First-principles data

formula	space group	case	method	result
intermetallic Pd2In	No. 62	(001) facet, d_slab = 8.2 Å	PBEsol+DMFT	largest lasting magnetic moment of any d shell in the paramagnetic regime 0.008 μB; largest equal-time local magnetic moment of any d shell 0.653 μB; quasiparticle mass enhancement factor m*/mb 1.013
intermetallic Hf2MoPd	No. 225	(110) facet, d_slab = 6.9 Å	PBEsol+DMFT	largest lasting magnetic moment of any d shell in the paramagnetic regime 0.325 μB; largest equal-time local magnetic moment of any d shell 1.812 μB; quasiparticle mass enhancement factor m*/mb 1.119
Cs2RuCl2Br4	No. 139	-	PBEsol+DMFT	largest lasting magnetic moment of any d shell in the paramagnetic regime 1.772 μB; largest equal-time local magnetic moment of any d shell 2.154 μB
CrTi2Te4 (chromium titanium telluride)	No. 12	(110) facet, d_slab = 3.6 Å	PBEsol+DMFT	largest lasting magnetic moment of any d shell in the paramagnetic regime 4.425 μB; largest equal-time local magnetic moment of any d shell 4.493 μB